{"compound": "BaPbHfZrO6", "space_group": "Pmmm, orthorhombic", "method": "revPBE", "remark": "doubtful", "directional harmonic mean hole mass ⟨1/mh*⟩⁻¹ [m_e]": 1.762}